At the r²SCAN+D3(BJ) level, Hf2ZrS3Se3 (P3m1) shows a volume of 23.8 Å³/atom.
According to DFT (PBE), MgZnH3F (Amm2) has a computed smallest direct gap of 2.176 eV.
At the PBE+D3(BJ) level, W2TiReS8 (P3m1) (-1% uniaxial strain along [11-20]) shows a mean transverse strain of 0.217 %.
According to GFN1-xTB (tight binding), Ti3HfCN3 (Amm2) (biaxially strained by +1.5% in the (100) plane) has an energy relative to the unstrained cell of 5.592 meV/atom and a mean in-plane stress, positive in tension of 5.780 GPa.
At the DFT (PBE) level, 24R-zinc sulfide (biaxially strained by +1.5% in the (11-20) plane) shows a mean electron effective mass of 0.16 m_e. Experiment gives unstrained ZnS (hexagonal (C6v)) an electron mass of 0.28 m_e (single crystal).
According to DFT (PBE), a 2D sheet of Bi2Sb4Se6Te3 has a hole mass (harmonic mean over directions) of 0.748 m_e.
At the r²SCAN+D3(BJ) level, beta-bismuth monoiodide (C2/m configuration 1 prior to optimization) (remark: doubtful: it includes the strain energy of another functional's geometry) shows a formation energy of -0.52 eV/atom. Measurements on it find a formation enthalpy of -13.33 kcal/mol (298 K).
At the DFT (PBEsol) level, IrAl7 (C2/m) (at 3 GPa) shows a volume of 14.8 Å³/atom.
According to WC, SnSi3C2Ge2 (P3m1) has a density of states within about 0.2 eV of the Fermi level of 0.205 states/eV per atom.
At the DFT (PBE) level, ZrMoH (Amm2) shows a computed band gap of 0.00 eV.
According to PBE+D3(BJ), SnPtS2Se2 (Pm) (+2.4% [010] uniaxial strain) has a longest distance from S to its first shell of neighbours of 2.625 Å and a mean transverse strain of -1.163 %.
At the optB88-vdW level, HfTiSi2 (Pmc21) (+1.2% [100] uniaxial strain) shows a density of states within about 0.2 eV of the Fermi level of 0.267 states/eV per atom.
According to MACE-MPA-0 (machine-learned potential), Cd4SnSiO8 (P2/m) (remark: without LO-TO splitting) has a highest zone-center phonon frequency of 722 cm-1.
At the SevenNet-l3i5 (machine-learned potential) level, lutetium tantalate (Pnc2) shows a formation energy of -3.26 eV/atom.
According to DFT (PBE), SrAl2ZrO6 (R32) has a mean electron effective mass of 1.83 m_e.
According to WC, K2Si3C (R32) (remark: doubtful: it includes the strain energy of another functional's geometry) has a formation energy of 0.45 eV/atom.